Computed values

BaZr(PO4)2 (P-3) was studied in r2SCAN, where its energy separation ΔE to the next valence band equals 0.00 eV.
monoclinic C<sub>5</sub>H<sub>4</sub>N<sub>2</sub>O<sub>5</sub>Sr (P2<sub>1</sub>/c) was studied in r²SCAN+rVV10, where its ratio of bulk to shear moduli (K/G) equals 2.34, its longitudinal wave speed c<sub>L</sub> equals 5.54 km s⁻¹, its shear wave velocity equals 2.89 km s⁻¹, its Debye-averaged speed of sound equals 3.24 km s⁻¹, its Debye characteristic temperature equals 451 K and its κ<sub>ph</sub>,min equals 1.4 W/(m K).
Within r2SCAN, tetragonal AgAuTe<sub>2</sub> (P4/mmm) is found to have a mean Bader charge on silver atoms of 0.18 e, a mean Bader charge on gold atoms of -0.21 e and a mean Bader charge on tellurium atoms of 0.01 e.
tetragonal La<sub>2</sub>Pd<sub>4</sub>Pt<sub>2</sub>Ge (I4/mmm) was studied in r2SCAN, where its imaginary dielectric function ε<sub>2</sub> (interband only) at 3 eV equals 13 and its imaginary dielectric function ε<sub>2</sub> (interband only) at 5 eV equals 7.5.
SrV2As2 (I4/mmm) was studied in r2SCAN, where its E<sub>form</sub> equals -0.85 eV atom⁻¹.
Cu5AlP (P4/mmm) was studied in r2SCAN, where its 11 component of the elastic stiffness tensor in Voigt notation equals 211 GPa, its 12 component of the elastic stiffness tensor in Voigt notation equals 86.1 GPa, its 13 component of the elastic stiffness tensor in Voigt notation equals 122 GPa, its 33 component of the elastic stiffness tensor in Voigt notation equals 174 GPa, its 44 component of the elastic stiffness tensor in Voigt notation equals 77.8 GPa and its 66 component of the elastic stiffness tensor in Voigt notation equals 55.2 GPa.
Within r2SCAN, tetragonal HoCoGa<sub>5</sub> (P4/mmm) is found to have a resistivity × MFP, worst axis of 28.1 ×10⁻¹⁶ Ω m².
Within r2SCAN, cubic YZr<sub>7</sub> (Fm-3m) is found to have an imaginary dielectric function ε<sub>2</sub> (interband only) at 3 eV of 15 and an imaginary dielectric function ε<sub>2</sub> (interband only) at 5 eV of 6.4.
Within r2SCAN, orthorhombic Ca<sub>5</sub>Ga<sub>2</sub>As<sub>6</sub> (Pbam) is found to have a bulk modulus B of 54 GPa.
Within r²SCAN+U, tetragonal HfTaVO<sub>6</sub> (P4<sub>2</sub>nm) is found to have a magnitude of the V spin magnetic moment with spin-orbit coupling of 1.55 μB.
tetragonal NbRu<sub>2</sub>Pd (P4/mmm) was studied in r2SCAN, where its L* value equals 85, its CIELAB a* equals -1, its colour coordinate b* equals 0.00 and its CIELAB chroma equals 1.
Within r²SCAN+rVV10, monoclinic K<sub>2</sub>Mg<sub>2</sub>Se<sub>2</sub>S (C2/m) is found to have a Mg quadrupolar coupling constant C<sub>Q</sub> (absolute value) of 5.16 MHz, a highest-frequency Mg NQR line of 1.48 MHz, an electric field gradient V<sub>zz</sub> at Se of -4.11 ×10²¹ V/m², an EFG asymmetry (Se) of 0.44, an electric field gradient V<sub>zz</sub> at S of 4.68 ×10²¹ V/m² and an EFG asymmetry (S) of 0.45.
Within r²SCAN+rVV10, triclinic Y<sub>6</sub>MnBr<sub>10</sub> (P-1) is found to have a m<sub>h</sub> at 12° to [001] of 1.2 m_0, a hole effective mass at 22° from [1−1−1] of 2.6 m_0 and an effective mass of holes at 19° to the bc-plane normal of 7.3 m_0.
Ba2ZnSbO6 (R-3m) was studied in HSE06, where its calculated band gap E<sub>g</sub> equals 0.93 eV.
Within r2SCAN, monoclinic BaSrMg<sub>2</sub> (Cm) is found to have an electric field gradient V<sub>zz</sub> at Ba of 4.85 ×10²¹ V/m², an EFG asymmetry (Ba) of 0.81, a Ba quadrupolar coupling constant C<sub>Q</sub> (absolute value) of 27.7 MHz, a highest-frequency Ba NQR line of 15.3 MHz, an electric field gradient V<sub>zz</sub> at Sr of -1.27 ×10²¹ V/m² and an EFG asymmetry (Sr) of 0.76.
Within r2SCAN, tetragonal BeAm<sub>2</sub>Si<sub>2</sub>O<sub>7</sub> (P-42<sub>1</sub>m) is found to have an E<sub>form</sub> of -3.03 eV atom⁻¹.